Computed values

We ran PBEsol on the band of the W-C stretch of CH bonded to two C and W (mixed with the symmetric W-C stretch of CH bonded to two C and two W; C-C stretch of CH bonded to two C and W; the lower in wavenumber of 2 such; one mode per cell) at the reacting site after the step RuCp2 → Ru(C5H5)* + C5H5* on uncovered (110) face of tungsten (cell area 1.1 nm²) (remark: not checked against measurements; the product may have lower forms) and found that its per-cell infrared absorption intensity for light polarized normal to the surface is 0.0 km/mol. We ran HISS on a nearest-neighbor Ti_Si–V_N pair in β-Si₃N₄ (#176) (3-fold Si-coordinated N site, mean distance 1.74 Å, total magnetic moment 1 μB for q = -2 and 2 μB for q = -3) (remark: the spin is unsure; such values missed their lab check) and found that its 0 K emission peak width (FWHM) for capture of a VBM hole by the -3 charge state is 0.55 eV. We ran r2SCAN+rVV10 with HSE06 band edges on Sb_Bi in rhombohedral Bi₂Se₃ (#166) (growth conditions chosen to minimise the dopant's formation energy, chemical potentials of 0 eV (Sb) and -0.37 eV (Bi) referenced to the elements) (remark: the defect may not keep this charge in a larger cell; not checked against measurements) and found that its formation energy E_f of the defect with charge +1 for a Fermi level at the top of the valence band is 0.32 eV. When a Zn atom (bonded to 4 O; 3.76 Å from the defect) at an O vacancy holding one H (charge +1; as H on metal; the missing O was bonded to 1 In, 1 Ga and 1 Zn; nearest metals Ga at 1.8 Å, Zn at 1.9 Å, In at 2.3 Å, Ga at 3.2 Å and Ga at 3.5 Å) in a-InGaZnO (In:Ga:Zn = 3:2:1) is calculated with r2SCAN (remark: not checked against measurements; a learned potential made the glass; without the cell's charged background, about 0.2 eV higher per unit of positive charge; with the core hole its sign may differ), the Zn 1s binding energy shift without final-state effects, relative to the Zn average in the defect-free film is 0.18 eV and the Zn 1s binding energy shift in the initial-state approximation, relative to the same atom without the defect is -0.04 eV. When gaseous Ir(MeCp)(CO)2 (name: dicarbonyl(methylcyclopentadienyl)iridium) is calculated with binary-encounter-Bethe (BEB) theory on G0W0 levels//ωB97X-D3(BJ) (remark: not checked against measurements), the electron-impact ionisation rate coefficient for Maxwellian electrons at kT = 2 eV is 1.3e-15 m³/s, the electron-impact ionisation rate coefficient for Maxwellian electrons at kT = 3 eV is 7.7e-15 m³/s, the electron-impact ionisation rate coefficient for Maxwellian electrons at kT = 5 eV is 4.2e-14 m³/s and the electron-impact ionisation rate coefficient for Maxwellian electrons at kT = 10 eV is 2e-13 m³/s. When Al on Si's site next to Zr on Si's site in alpha-quartz SiO2 (P3221) (in its lowest form at each charge) is calculated with r2SCAN (remark: the supercell may bias an open shell's anisotropy; not checked against measurements), the lowest eigenvalue of the elastic dipole tensor in charge state 0 (positive for lattice expansion) is 1.3 eV, the intermediate eigenvalue of the elastic dipole tensor in charge state 0 (positive for lattice expansion) is 4.6 eV and the elastic dipole tensor, max. principal value (q = 0, > 0 for expansion) is 11.0 eV. When the dissociation of adsorbed CH₃CH₂I into adsorbed CH₂CH₂I and H on Cl-precovered Mo(110) (8.9 Cl atoms per nm²) (surface cell area 1.12 nm²) is calculated with RPBE//rev-vdW-DF2 (remark: the layer rearranges into a higher form than its reference, and a lower one may exist; the barrier may be too high, as the path starts above the reactants' lowest state), the reverse activation energy relative to the separately adsorbed products is 0.30 eV. We ran PBEsol on HSE06 geometries on Ni on Ti's site in rutile TiO2 (P42/mnm) (charge -2, spin 1, about D2h symmetry, nucleus: O with 2 Ti at 1.87 Å and 1 Ni at 2.04 Å, 2.04 Å from the atom with the most spin, mean of 2 alike) and found that its isotropic hyperfine interaction with the oxygen-17 nucleus is -23.3 MHz, its A_dip(¹⁷O) (A∥ = A_iso + 2A_dip) is -3.19 MHz, its ¹⁷O quadrupolar coupling constant CQ is -2.46 MHz and its Voronoi spin population of the atom is 0.039 electrons. We ran HSE06 on r2SCAN geometries on an O atom (bonded to 3 Ga; 3.04 Å from the defect) at interstitial H (charge -1; as H on metal; nearest metals Ga at 1.5 Å, Zn at 2.4 Å, Ga at 2.5 Å, Ga at 2.9 Å and Ga at 3.3 Å) in gallium zinc oxide (amorphous, 2 Ga per 1 Zn) (remark: such values missed their lab check; a learned potential made the glass; usually not the lowest form at this charge; the sign means little, as η is near 1) and found that its nuclear quadrupole coupling constant C_Q of ¹⁷O is -5.66 MHz. We ran rev-vdW-DF2 on an ordered monolayer of the thiol C11H24OS (R-SH → RS* + ½ H2, R = 11-hydroxyundecyl) on bare Al(111) (3.63 molecules per nm², 1 per cell) (remark: this kind of calculation missed its lab check; such changes were mostly too negative; a thicker slab binds a little more weakly) and found that its work function change upon coating is -1.29 eV. We ran r2SCAN on Y migration by the vacancy mechanism in RuTi (Pm-3m) (on Ti's site, paired with a vacancy of Ti, rich limits set by the pure elements or spontaneous vacancies, ignoring other compounds) (remark: this method missed its lab check; an upper bound; diffusion in real samples may be far faster) and found that its activation energy of diffusion with equilibrium vacancies, Ru-rich is 4.57 eV and its activation energy of diffusion with equilibrium vacancies, Ti-rich is 6.27 eV. When an ordered monolayer of the amine C18H39N (R-NH2 → RNH2*, R = octadecyl) on uncovered (110) surface of GeO₂ with the rutile structure (areal density 3.74 nm⁻², 2-molecule supercell) is calculated with optB88-vdW on rev-vdW-DF2 geometries (remark: this kind of calculation missed its lab check; sensitive to the slab's thickness; such changes were mostly too negative), the change in work function after coating, taken as the vacuum-level step with band bending neglected is -3.25 eV. When the reaction ScCp3* → ScCp2* + (Cp)* on Al/Sc-terminated Al3Sc(111) precovered with 2.5 (Cp) per nm² (surface cell area 2.03 nm²) is calculated with harmonic transition-state theory on r2SCAN+rVV10//rev-vdW-DF2 (remark: the same calculation in rev-vdW-DF2 missed its lab check on clean surfaces' barriers; the surface itself rearranges; an adsorbed state may be short-lived; only an estimate, as no saddle converged; may be too fast, as any rise to the separated fragments isn't counted), the log10 k_fwd (s⁻¹) at 200 °C is 4.6, the log10 k_fwd (s⁻¹) at 300 °C is 6.2 and the log10 k_fwd (s⁻¹) at 400 °C is 7.3. We ran HSE06 on interstitial Li in rhombohedral BaTiO3 (R3m) (remark: a lower state may be missing; not converged with the cell's size; the host's gap is unsure; this method missed its lab check) and found that its donor level (0/+1) above Ev is 3.68 eV and its donor level (0/+1) below Ec is 0.48 eV. When a rutile TiO₂ supercell of 16 formula units with 1 Ti replaced by Zn and another 1 Zn added interstitially (most stable of the configurations tested, unstressed, monoclinic Cm, axes as in ideal rutile with a ≤ b) is calculated with LDA (remark: the same calculation in r2SCAN+rVV10 missed its lab check; the rutile cell can't hold a distortion that may lower it; undoped rutile TiO2 comes out much too soft), the soft-mode frequency along the a axis is 167 cm⁻¹, the wavenumber of the soft transverse optical phonon polarised along b is 132 cm⁻¹, the c-axis soft-mode frequency is 178 cm⁻¹, the fraction of the a-axis ionic permittivity due to the soft mode is 0.30, the proportion of the ionic dielectric response along b arising from the soft phonon is 0.20 and the Δε_soft/ε_ion along c is 0.39. We ran r2SCAN+rVV10 on polar orthorhombic (Pca21) Hf0.5Zr0.5O2 with Lu on 6.25% of the cation sites and compensating vacancies on 1.56% of the O sites ((001) film at -2% biaxial strain, one quasi-random Hf15Zr15Lu2O63 cell, uniform polarization reversal with the polar and spacer layers swapping roles) and found that its transition-state volume per cation is 32.81 Å^3 and its calculated energy gap (at the transition state) is 4.0 eV. We ran r2SCAN with a full core hole on an O atom (neighbours In at 2.08 Å (which has 5 O), In at 2.09 Å (4 O), In at 2.18 Å (6 O); 2.61 Å from the defect) at an O vacancy (charge 0; the missing O was bonded to 3 In and 1 Zn; nearest metals In at 1.7 Å, Zn at 1.9 Å, In at 2.5 Å, In at 2.6 Å and In at 3.2 Å) in amorphous In-Ga-Zn oxide (In:Ga:Zn = 2:1:3) (1 eV broadening, energy scale calibrated to ZnO's measured peak) (remark: not checked against measurements; a learned potential made the glass; includes a lasting rearrangement of the glass) and found that its O K-edge absorption cross section at the 1st of 3 peaks is 0.80 Mb, its O K-edge XAS peak cross-section (peak 2 of 3) is 0.63 Mb and its maximum cross-section of the 3rd of 3 peaks in the O K-edge absorption spectrum is 0.62 Mb. When polar orthorhombic (Pca21) Hf0.5Zr0.5O2 with La on 3.12% of the cation sites and H on 1.56% of the anion sites (stress-free, one quasi-random Zr16Hf15LaO63H cell) is calculated with r2SCAN+rVV10, the mean Born charge of lanthanum is 4.18 e, the mean Born charge of hafnium is 5.24 e, the mean Born charge of zirconium is 5.31 e, the mean Born charge of oxygen is -2.65 e and the mean Born charge of hydrogen is -0.94 e. When oxygen vacancy (V_O) in the vicinity of the HfSiO₄/Si(001) interface (interface 2: lower (001) Si face in contact with HfSiO₄, site 7.4 Å inside a-HfSiO₄, coordinated by 1 Hf + 1 Si) is calculated with HSE06 (remark: one site in one model; a metastable level; this method missed its lab check; includes rebonding), the mass-weighted displacement ΔQ between charge states +1 and 0 is 22.4 amu^½ Å. When a nearest-neighbor Mn_Ga–Nᵢ pair in GaN (charge +1, spin 2, about Cs symmetry, nucleus: Ga with 4 N at 1.90 to 2.01 Å, 3.44 Å from the atom with the most spin, mean of 2 alike) is calculated with PBEsol on HSE06 geometries (remark: a state with opposed spins is lower; not HSE06's ground state; the isotropic part lacks core polarization), the A_iso(⁶⁹Ga) is 16.2 MHz and the anisotropic part (A∥ − a_iso)/2 of the ⁶⁹Ga hyperfine interaction is 5.12 MHz. We ran r2SCAN molecular dynamics on the recoil ejection of GaF from the surface of a-InGaZnO₄ with OH (reconstructed) + 0.9 HF nm⁻² (center-of-mass impulse on GaF along the outward normal, with its Ga atom 1.70 Å below the highest atom and 4 Ga-O bonds to the substrate, cell area 1.16 nm², T = 0 K) (remark: not checked against measurements; a learned potential made the glass; the threshold for a recoil of one of its atoms alone could be quite different) and found that its Eth for ejection of Ga as GaFO(OH) is 13.6 eV. When an O atom (neighbours Ga at 1.91 Å (which has 5 O), Ga at 1.93 Å (5 O), In at 2.31 Å (5 O), In at 2.50 Å (6 O); 2.71 Å from the defect) at interstitial H (charge -1; as H on metal; nearest metals In at 1.8 Å, In at 2.1 Å, Ga at 2.7 Å, In at 3.2 Å and Ga at 3.4 Å) in indium gallium oxide (amorphous, 1 In per 1 Ga) is calculated with r2SCAN (remark: such values missed their lab check; a learned potential made the glass; usually not the lowest form at this charge; includes a lasting rearrangement of the glass), the nuclear quadrupole coupling constant C_Q of ¹⁷O is -3.65 MHz and the asymmetry parameter of the nuclear quadrupole interaction is 0.35. We ran r2SCAN+rVV10 on r2SCAN geometries on cleavage on the (100) plane of CdTe (#216) (fracture surfaces ending in Te and Cd layers respectively, originally 1.64 Å apart) (remark: not checked against measurements) and found that its σ_max of the rigid traction–separation curve (estimated at the r²SCAN peak position) is 12.8 GPa. When dissolved Bi in Cu (Fm-3m) is calculated with RPBE on r2SCAN geometries (remark: the same calculation in r2SCAN missed its lab check on differences between solutes), the activation energy for vacancy-mediated diffusion at equilibrium, referenced to the most stable site is 1.21 eV. We ran ωB97M-V//ωB97X-D3(BJ) on the gas-phase protolysis Ti(CH3)Cl3 + HCOOH → Ti(HCOO)(CH3)Cl2 + HCl (remark: this method missed its lab check on transition metals' reaction enthalpies) and found that its enthalpy of reaction at 298 K is 13.9 kJ mol⁻¹, its ΔG of reaction at 100 °C and 1 bar is 19.8 kJ mol⁻¹, its ΔG of reaction at 200 °C and 1 bar is 21.5 kJ mol⁻¹, its ΔG of reaction at 300 °C and 1 bar is 23.1 kJ mol⁻¹ and its ΔG of reaction at 400 °C and 1 bar is 24.6 kJ mol⁻¹. We ran r2SCAN on r2SCAN+rVV10 geometries on a Cl atom (in Cl5W; bonded to W; Cl-W 2.27 Å; one of 3 alike) of reacted WCl6 (split into Cl5W (on Hf and O) and Cl (on Hf)) on a-HfO₂ functionalized with OH at 6.7 groups/nm² (at a coverage of 0.84/nm²) (remark: one small patch, and a learned potential made the glass; other products may be lower) and found that its ground-state partial charge on Cl from Bader analysis is -0.42 e and its range of initial-state Cl 2p3/2 core-level shifts among like atoms (max − min) is 0.71 eV. We ran r2SCAN on the O atom (of those within 4 Å) whose 1s level changes most at an O vacancy (charge 0) in a-InGaZnO (In:Ga:Zn = 4:2:3) (remark: such values missed their lab check; a learned potential made the glass; some sites may ionize in a larger cell; some sites include a lasting rearrangement of the glass) and found that its site-averaged magnitude of C_Q for ¹⁷O (23 sites) is 3.27 MHz, its ¹⁷O C_Q magnitude (min of 23 sites) is 1.69 MHz, its 23-site maximum of the magnitude of C_Q = eQV_zz/h for O-17 is 5.13 MHz, its standard deviation (1σ) of the magnitude of the ¹⁷O quadrupolar coupling constant C_Q over 23 sites is 1.07 MHz, its mean abs(C_Q) of ¹⁷O over 3 sites coordinated by 2 In, 1 Ga and 1 Zn is 2.14 MHz and its unsigned ¹⁷O QCC (C_Q), avg. of the 4 O(3 In, 1 Zn) sites is 2.45 MHz. When Te_Si in Si (electrically neutral, 1x10^20 defects/cc) is calculated with r2SCAN + T-matrix and Boltzmann transport (remark: this method missed its lab check; rough, as its electronic state depends on the k-points; sensitive to a small gap between the defect's levels), the lattice thermal conductivity κL at 300 K in the mass-only approximation for defect scattering is 73.3 W/mK and the phonon thermal conductivity at 300 K with defect-induced force-constant changes but no mass difference is 80.8 W/mK. When the reaction Ir(Me-amd)(CO)2* → Ir(CO)2* + Me-amd* on Ir(111) precovered with 23.0 B per nm² (1.61 nm² cell, Me-amd: N,N'-dimethylacetamidinate) is calculated with rev-vdW-DF2 (remark: this method missed its lab check on clean surfaces' barriers; the layer has a lower arrangement that the search missed; the barrier may be far too high, as the path may not begin at the reactant's lowest pose; the search may have missed a lower arrangement of the layer; DFT didn't follow the whole path), the activation energy from the adsorbed reactant is 1.15 eV and the apparent activation barrier, referenced to the gas-phase reactant is -2.00 eV. We ran DD-RSH-CAM on P_Al in Al₂SbAs (#115) (ordered phase of the alloy) and found that its maximum stable charge state is 2 e and its q_min (lowest stable charge state) is 0.00 e. When the reaction Al(N(CH3)2)2(CH3)* → Al(N(CH3)2)(CH3)* + N(CH3)2* on Al-terminated D023-ZrAl3(110) is calculated with rev-vdW-DF2 (remark: this method puts whole depositions too far uphill), the reaction energy at infinite separation of the adsorbed species is -0.36 eV. We ran ωB97M-V/C-PCM//B3LYP-D4 on the breaking of the Ge-Si bond in a cluster model of SiGe, Ge(OH)₃-SiH₃, on reaction with HF in the aqueous phase (associative pathway, 3 additional explicit waters, etchant concentration 1 mol/L) (remark: this method missed its lab check) and found that its Gibbs free energy of the reactant complex relative to the separated reactants at 25 °C is 14.5 kJ mol⁻¹.